Simulation summary

cubic ordered Mg0.25Zn0.75Se (P-43m), P_Se defect, an ordered alloy by HSE06 hybrid DFT → nearest-neighbour distance dNN of P (neighbour: Zn), charge +1 2.34 Å, magnitude of the P displacement from its lattice site for defect charge +1 0.87 Å, nearest-neighbour distance dNN of P (neighbour: Zn), charge 0 2.35 Å, magnitude of the P displacement from its lattice site for defect charge 0 0.17 Å, nearest-neighbour distance dNN of P (neighbour: Zn), charge -1 2.30 Å, magnitude of the P displacement from its lattice site for defect charge -1 0.03 Å